r2SCAN+D3(BJ) gives $\mathrm{S_{Te}}$ in VPt$_{2}$Se$_{4}$Te$_{2}$ (C2/m, No. 12) (1 of 6 replaced) a cell parameter a of 6.374 Å, a b-axis lattice constant of 11.13 Å, a length of lattice vector c of 5.691 Å, an average distance from the dopant site to its 3 nearest neighbors of 2.382 Å and a relative change in volume per atom of -0.795 %.

r2SCAN-L gives Pd substituting for Ti in A15 Ti3Ir (Pm-3n) (1 in 24) a density of electronic states g(E) within roughly 0.4 eV on either side of the Fermi level of 1.248 states/eV per atom.

vdW-DF2 gives a 2D form of AsSe$_{2}$ (C2/m, No. 12) (number of layers: 2) a m$_{e}$* of 0.23 mₑ.

r2SCAN gives In$_{3}$Ga$_{2}$Te$_{5}$ (C2/m, No. 12) a cell parameter a of 14.25 Å, a b-axis lattice constant of 4.309 Å, a length of lattice vector c of 10.60 Å and a β (conventional cell) of 119.4 °.